Cu_Ga substitutional defect at a 90° Shockley partial with As core in cubic GaAs (space group F-43m) (Burgers vector 1/6⟨112⟩, line along ⟨110⟩, glide plane (111), core structure: glide set, with the double-period reconstruction, one defect per 16.0 Å of line) was studied in r2SCAN (remark: not checked against measurements), where its transition level above the bulk valence band (+1/0, in the bulk) equals 0.01 eV, its transition level above the bulk valence band (0/-1, in the bulk) equals 0.12 eV and its transition level above the bulk valence band (-1/-2, in the bulk) equals 0.40 eV. Within r2SCAN, B substituting for Si at the 30° Si-core basal Shockley partial in hexagonal SiC (space group P63mc) (4H polytype, Burgers vector 1/3⟨1-100⟩, line along ⟨11-20⟩, glide plane (0001), core structure: glide set, with its core atoms paired along the line, one defect per 12.3 Å of line) (remark: not checked against measurements) is found to have a transition level above the bulk valence band (+1/0, at the core) of 1.42 eV, a transition level above the bulk valence band (0/-1, at the core) of 1.52 eV and a transition level above the bulk valence band (0/-1, in the bulk) of 0.12 eV.